Calculated properties

GaN (gallium nitride) in P6₃mc, substitutional Cd on the Ga site at a pure-edge threading dislocation (b = a), Burgers vector 1/3⟨11-20⟩, line along [0001], glide plane (1-100), core structure: 8 ring, one defect per 10.4 Å of line by DFT (r2SCAN) => shortest interatomic distance to Cd at the core in charge state -1 2.27 Å, Loewdin partial charge of the cadmium atom at the dislocation core, for overall defect charge -1 1.49 e, lowest-energy site to core center distance (q = -1) 2.3 Å, excess Voronoi volume of its most stable site in the clean dislocation core, for charge state -1 15.6 %
AlSb in F-43m, Cd on Al's site at the Al core of the 30° Shockley partial, Burgers vector 1/6⟨112⟩, line along ⟨110⟩, glide plane (111), core structure: glide set, with its core atoms paired along the line, one defect per 17.5 Å of line by DFT (r2SCAN) => distance between cadmium and its closest atom in the bulk, charge -1 2.77 Å, Löwdin atomic charge on Cd in the bulk (q = -1) 1.20 e